| Compound | Symmetry | Method | Formation energy [eV per atom] |
|---|---|---|---|
| hexagonal Sc3Pd2Ga3 | P-62m, no. 189 | r2SCAN meta-GGA | -0.76 |
| tetragonal CoMn2O4 | P41, no. 76 | r2SCAN+U | -1.81 |